First-principles data

- TiSn₃ (P4₂/mnm): r2SCAN meta-GGA ρ 6.69 g/cc, formation energy with respect to competing phases 83 meV atom⁻¹, total density of states (TDOS) at E_F 0.34 per eV per atom
- PtRhSbTe3 (P21): r²SCAN+rVV10 G-modulus 51 GPa, Young's modulus E 131 GPa
- Sc₃Ir (Pnma): r2SCAN meta-GGA net magnetization 0.00 μB per atom
- lithium metathioborate (I4̄2d): r2SCAN meta-GGA volume 14.8 Å³ per atom